Calculations on a N_i center in 2H-AlN (net spin 1 μB at charge -2 and 0 μB at charge -3) with DD-r2SCAN (remark: one charge is never the lowest (negative U); such values missed their lab check) yield a Franck–Condon relaxation energy in charge state -2 after a vertical transition from charge state -3 of 1.48 eV, a Huang–Rhys factor in charge state -2, starting from the geometry of charge state -3 of 27, an effective phonon frequency ħΩ for charge state -2 in the -2/-3 configuration coordinate diagram of 51 meV, a Franck–Condon relaxation energy in charge state -3 after a vertical transition from charge state -2 of 1.90 eV, a Huang–Rhys factor in charge state -3, starting from the geometry of charge state -2 of 29 and an effective phonon frequency ħΩ for charge state -3 in the -2/-3 configuration coordinate diagram of 64 meV. Calculations on the reaction Si3H8* → SiH3SiH2* + SiH3* on Si-terminated IrSi(011) (axes b < a < c) precovered with 7.6 Si per nm² (1.57 nm² cell) with harmonic transition-state theory on optB88-vdW//rev-vdW-DF2 (remark: the same calculation in rev-vdW-DF2 missed its lab check on clean surfaces' barriers) yield a log10 of the forward rate constant in s⁻¹ at 200 °C of 4.4, a log10 of the forward rate constant in s⁻¹ at 300 °C of 5.7, a log10 of the forward rate constant in s⁻¹ at 400 °C of 6.7, a log10 of the backward rate constant in site⁻¹ s⁻¹ at 300 °C and unit coverages of -3.3 and a log₁₀ of the surface reaction probability per collision from the gas phase at 300 °C of -5.3. Calculations on a regular As-As bond near the interface of Al2O3 on As-terminated In0.5Ga0.5As(001) (1.2 Å into the In0.5Ga0.5As from interface 1, the upper As-terminated (001) face of In0.5Ga0.5As against Al2O3, total charge 0, reaction: among the atoms of As-As + NH3, a step that breaks As-Al, O-Al and N-H and forms As-H) with r2SCAN+rVV10 (remark: one path at one site in one model; a more direct path may be much lower; the reactants have a lower arrangement; not checked against measurements) yield an activation energy of the forward reaction of 1.16 eV. Calculations on the reaction Hf-O + HCl → Hf-Cl + H-O of one molecule with one Hf-O bond in glassy HfAl2O5 (at one 2.07 Å bond picked as typical, with the attacked Hf bonded to 7 O, and the leaving O to 1 Al and 2 Hf at angles of 109° and 114° to the bond, in the product) with r2SCAN+rVV10 (remark: a learned potential made the glass; other bonds change too; the molecule falls apart with no barrier; the attacked bond doesn't fully break) yield a q_Bader(attacked Hf) of 2.61 e, a net atomic charge of the leaving O from Bader analysis of -1.42 e, a Bader charge q of the Cl from the incoming molecule of -0.67 e and an AIM charge on the hydrogen atom being transferred of 0.66 e. Calculations on Zn_Rh at the Σ3 (112)[1-10] STGB in CsCl-type RhAl (substituting for Rh 1.4 Å from the boundary plane, one solute atom per 0.87 nm²) with r²SCAN (remark: not checked against measurements) yield a segregation energy from substitutional solution in the RhAl bulk (negative when the solute is bound) of -1.09 eV. Calculations on an ordered monolayer of the phosphonic acid C6H7O3P (R-PO(OH)2 → RPO3* + H2, R = phenyl) on adsorbate-free Ag(111) surface (3.97 molecules per nm², 2 per cell) with optB88-vdW on rev-vdW-DF2 geometries (remark: not checked against measurements) yield a monolayer formation energy per molecule from the uncoated substrate and the vapor (negative values favorable) of -0.29 eV. With r2SCAN on r2SCAN+rVV10 geometries, we obtain for hexagonal MoSe2 (2H, P63/mmc) with 6.25% Te occupancy of the Se site (2.0×10²¹ Te atoms/cm³) (bulk layered crystal, periodic array of neutral dopants, at the undoped r2SCAN+rVV10 lattice, no spin-orbit coupling) (remark: not checked against measurements) a calculated EC − EV of the undoped host of 0.998 eV and a calculated occupied–unoccupied gap of the doped cell on the sampled k-grid of 0.934 eV. Calculations on rutile TiO2 with 1 In for Ti and 1 Sb for Ti in 16 formula units (lowest arrangement found, stress-free, space group P1, the ideal rutile cell's axes a ≤ b) with r2SCAN+rVV10 (remark: not checked against measurements; the rutile cell can't hold a distortion that may lower it; functionals disagree on whether it's polar; undoped rutile TiO2 comes out much too soft; includes local shifts around the defects) yield a mean polar displacement Δ_Ti along a of 0.000 Å, a polar displacement parallel to b averaged over titanium sites of 0.035 Å and an average polar shift of Ti in the c direction of 0.021 Å. Calculations on a C atom (in C2H6Ga; bonded to 3 H and Ga, and to W of the surface) of the adsorbed product of the step GaMe3 → GaMe2* + Me* on bare W(110) slab (coverage 0.88 per nm²) with RPBE ΔSCF on r2SCAN+rVV10 geometries (remark: not checked against measurements; the product may have lower forms) yield a ΔBE(C 1s) vs. C bonded to 3 H and Ga in GaMe3(g) (adsorbate-free surface work function added) of -1.41 eV. With rev-vdW-DF2, we obtain for the band of the Sn-O stretch of OH bonded to Sn (the lower in wavenumber of 2 such; one mode per cell) at the reacting site before the step Sn-O-H* + HfCl4 → Sn-O-HfCl3* + HCl (earlier: SnCl4 binds at O-H and loses Cl as HCl, then H2O replaces the grafted group's Cl with OH, releasing HCl (three times)) on α-cristobalite SiO2(101) surface with 4.9 single silanol groups per nm² (1.6 nm² cell) (remark: not checked against measurements) an infrared intensity I⊥ (per cell, field perpendicular to the surface plane) of 0.6 km/mol. With r²SCAN, we obtain for AlCo (Pm-3m) (under a constant hydrostatic pressure of 8 GPa, in shear on (110) along [001], other stresses relaxed, stress and strain counted from the hydrostatic state) (remark: run without spin, though a magnetic state lies lower at the highest stress) a minimum phonon frequency over q-points commensurate with a small supercell at a shear strain of 24.5% (excluding acoustic modes at Γ, imaginary given as negative) of 1.93 THz. Calculations on hydrogen loss from adsorbed SiH2I2 (SiH2I2* → SiHI2* + H*) on the Si/Ti-terminated C54-TiSi2(131) slab with bulk axes a < b < c with harmonic transition-state theory on rev-vdW-DF2 (remark: this method missed its lab check on barriers; an adsorbate has partly split; it probably has a faster way to split) yield a log10 of the forward rate constant in s⁻¹ at 200 °C of 10.3, a log10 of the forward rate constant in s⁻¹ at 300 °C of 10.8 and a log10 of the forward rate constant in s⁻¹ at 400 °C of 11.2. Calculations on hydrogen loss from adsorbed (CH3)2NNH2 ((CH3)2NNH2* → CH3N(CH2)NH2* + H*) on the Ru(0001) slab carrying 1.9 preadsorbed C5H4Me groups per nm² (1.59 nm² cell) with optB88-vdW//rev-vdW-DF2 (remark: the same calculation in rev-vdW-DF2 missed its lab check on clean surfaces' barriers) yield a reaction barrier measured from the adsorbed reactant of 0.70 eV. With rev-vdW-DF2, we obtain for the reaction Rh(acac)(CO)2* → Rh(CO)2* + acac* on Rh(211) precovered with 7.9 NH per nm² (1.78 nm² cell, acac: acetylacetonate) (remark: DFT didn't follow the whole path) a Rh–O distance in the transition state, breaking bond of 3.22 Å, a ν‡ (magnitude of the imaginary frequency, fixed slab) of 44 cm^-1, a Q_ads^TS (Bader, net) of -0.93 e and a zero-point vibrational energy correction to the forward reaction barrier of -0.06 eV. Calculations on H interstitial in a TiN(001)/monoclinic HfO2(010)/TiN(001) stack containing 7.5 additional O per nm² (3.9 Å inside the electrode from interface 2, 9.4×10¹³ per cm²) with HSE06 (remark: one site in one model; only metastable here; only its sign was checked against measurements) yield a shift in electron barrier height (positive if the EWF increases) of -0.05 eV. Calculations on an O atom (bonded to 1 In and 2 Ga; 3.45 Å from the defect) at interstitial H (charge +1; as a hydroxyl; nearest metals Ga at 2.4 Å, Ga at 2.5 Å, In at 2.6 Å, In at 2.6 Å and In at 2.7 Å) in amorphous In-Ga oxide (In:Ga = 1:1) with LAK on r2SCAN geometries (remark: such values missed their lab check; a learned potential made the glass) yield a ¹⁷O quadrupolar coupling constant C_Q of 5.51 MHz. Calculations on the reaction Cu(dmap)2* → Cu(CH3N(CH3)CH2C(CH3)O)(dmap)* + H* on Al-terminated θ-CuAl2(001) precovered with 5.5 C2H5 per nm² (1.83 nm² cell, dmap: 1-dimethylamino-2-propoxide) with r2SCAN+rVV10//rev-vdW-DF2 (remark: the same calculation in rev-vdW-DF2 missed its lab check on clean surfaces' barriers; the surface itself rearranges; the layer rearranges into a higher form than its reference, and a lower one may exist; an adsorbed state may be short-lived; it may split as it lands) yield a reaction barrier measured from the adsorbed reactant of 2.11 eV. With RPBE//r2SCAN+rVV10, we obtain for the ligand transfer F* + SiCl(CH3)3 → Cl* + SiF(CH3)3, which hands Cl to a top Sc atom (originally bonded to 5 F) on ScF3(100) at its fivefold site (1.62 nm² cell) (remark: not checked against measurements) an energy of the deepest minimum found relative to the separated reactants of -0.62 eV and a ΔE (most strongly bound state found → separated products) of 0.60 eV. Calculations on an O atom (bonded to 2 Ga and 1 Zn; 3.05 Å from the defect) at interstitial H (charge +1; as a hydroxyl; nearest metals Ga at 2.4 Å, Ga at 2.5 Å, Ga at 2.5 Å, Zn at 2.6 Å and In at 3.1 Å) in amorphous In-Ga-Zn oxide (In:Ga:Zn = 1:3:2) with LAK on r2SCAN geometries (remark: such values missed their lab check; a learned potential made the glass) yield a ¹⁷O quadrupolar coupling constant C_Q of 5.31 MHz. With LAK on r2SCAN geometries, we obtain for an O atom (neighbours Ga at 1.89 Å (which has 5 O), In at 2.06 Å (5 O), In at 2.20 Å (5 O); 2.24 Å from the defect) at an O vacancy holding one H (charge -1; as H on metal; the missing O was bonded to 2 In and 1 Ga; nearest metals Ga at 1.9 Å, In at 2.3 Å, In at 2.3 Å, In at 3.3 Å and In at 3.5 Å) in amorphous In-Ga-Zn-O (In:Ga:Zn = 3:2:1) (remark: such values missed their lab check; a learned potential made the glass; it may ionize in a larger cell; metals trap two of the electrons, and in HSE06 such forms are almost never as stable as charge +1) a ¹⁷O quadrupolar coupling constant C_Q of -3.53 MHz and an EFG tensor asymmetry of 0.80. Calculations on the band of the scissor of SiH2 bonded to C and Ge (one mode per cell) at the reacting site after the step SiH3CH3(g) → SiH2CH3* + H* (at the two atoms of one dimer (bare Ge and bare Ge)) on clean, 2×1-reconstructed (001) face of germanium (2.6 nm² cell) with rev-vdW-DF2 (remark: not checked against measurements; the product may have lower forms) yield an infrared intensity I⊥ (per cell, field perpendicular to the surface plane) of 3.6 km/mol. Calculations on a Zn atom (with a share of the trapped electrons; neighbours O at 1.98, 2.02 and 2.09 Å; nearest metal Ga at 2.37 Å; 3.27 Å from the defect) at interstitial H (charge -1; as a hydroxyl; nearest metals Ga at 2.4 Å, Ga at 2.4 Å, Ga at 2.6 Å, Ga at 2.9 Å and Ga at 3.0 Å) in a-GaZnO (Ga:Zn = 2:1) with HSE06 ΔSCF on r2SCAN geometries (remark: not checked against measurements; a learned potential made the glass; metals trap two of the electrons; includes a lasting rearrangement of the glass; without the cell's charged background, about 0.2 eV higher per unit of positive charge) yield a Zn 2p chemical shift in binding energy, referenced to the average of all Zn sites in the defect-free film of -0.26 eV. With transition-state theory with Eckart tunneling on r2SCAN-D4//ωB97X-D3(BJ), we obtain for the ligand redistribution NbI5(g) + BCl3(g) → NbClI4(g) + BCl2I(g) (remark: not checked against measurements) a log10 k at 100 °C (high-pressure limit, k in cm³ molecule⁻¹ s⁻¹) of -19.4, a log10 k at 200 °C (high-pressure limit, k in cm³ molecule⁻¹ s⁻¹) of -18.5, a log10 k at 300 °C (high-pressure limit, k in cm³ molecule⁻¹ s⁻¹) of -17.9 and a log10 k at 400 °C (high-pressure limit, k in cm³ molecule⁻¹ s⁻¹) of -17.4. With PBEsol at r2SCAN's lattice, we obtain for a nearest-neighbor B_Ga–Te_As pair in zinc-blende AsGa (F-43m) (charge +1, C3v symmetry, local vibrational mode: the 2nd highest of 2) a harmonic frequency calculated in the 64-atom host supercell with one k-point of 431 cm^-1.